According to HSEsol+SOC, Sr₂TeBr₂ (space group No. 166) has a theoretical smallest direct gap of 3.614 eV.